Simulation summary

Compound & Space group & Method & Heat of formation [eV/atom] \\
\hline
MgPtZn2 & Pmmn & r²SCAN & -0.53 \\
F2H3K5 & C2/m & r²SCAN & -1.34 \\
Cl5GePbTl & C2/c & r²SCAN+rVV10 & -1.14 \\
Ba2Zn3Sn5 & Ibam & r²SCAN & -0.43 \\
TiNi4Au & F-43m & r²SCAN & -0.30 \\
Al2Ba2H11Na & I4/mmm & r²SCAN & -0.40 \\
CaSrZn2 & Fm-3m & r²SCAN & -0.18 \\
AlIn3Sb4 & P-43m & r²SCAN+rVV10 & -0.20 \\